- TiPdGe (space group #189), (101̄0) slab, 13.2 Å film: r²SCAN (remark: doubtful) density of states N(E) averaged over approximately EF ± 0.2 eV 0.427 states/eV per atom
- GeSi3 (space group R3m), (11-20) surface, 5.8 Å film, hydrogen-capped: AM05 EA 3.25 eV
- molybdenum nickel boride (Mo₂NiB₂) (space group #71): r²SCAN (remark: doubtful: it includes the strain energy of another functional's geometry) E_f -0.49 eV/atom
- NbWS₃Te (space group #156), bismuth substituting for tellurium (BiTe), under +0.8% of biaxial strain in the (0001) plane (on the ordered crystal's own axes), 1 in 4: DFT-LDA (remark: doubtful: it includes the strain energy of another functional's geometry) ΔE_sub 1.41 eV
- B2 CuPd, lithium substituting for copper (LiCu), 1 in 16: MACE-MPA-0 (machine-learned potential) ΔE_sub -0.74 eV
- Cs₃P₂Cl₉ (space group #164): GGA-PBEsol (remark: doubtful) electron effective mass 0.56 m_0
- YNiC2 (space group Amm2), (010) surface, 9.0 Å film: GGA-PBEsol density of states N(E) averaged over approximately EF ± 0.2 eV 0.408 states/eV per atom
- Cd₂Zn₂S₃Te (space group #156), (112̄0) slab, 8.1 Å film: PBEsol+D3 (remark: doubtful: it includes the strain energy of another functional's geometry) surface formation energy 0.44 J/m^2
- PtPdGeSi (space group #31): GGA-PBE density of states N(E) averaged over approximately EF ± 0.2 eV 0.245 states/eV per atom
- AlGa₃P₄ (space group #215), neutral antisite phosphorus on the gallium sublattice (PGa), 32-atom cell: PBE0@PBE calculated largest energy gap near the Fermi level 1.085 eV, calculated electronic gap between occupied and empty levels 1.073 eV
- cubic perovskite CsHgF₃ (space group #221): GGA-PBE arithmetic mean of the Voigt and Reuss shear moduli 16.65 GPa, modulus of elasticity (Hill average) 44.88 GPa, single-crystal elastic constant C11 80.44 GPa, single-crystal elastic constant C12 33.69 GPa, single-crystal elastic constant C44 13.23 GPa
- RuCuAl₄ (space group #97), neutral antisite ruthenium on the copper sublattice (RuCu), 24-atom cell: GGA-PBE density of states N(E) averaged over approximately EF ± 0.4 eV 0.489 states/eV per atom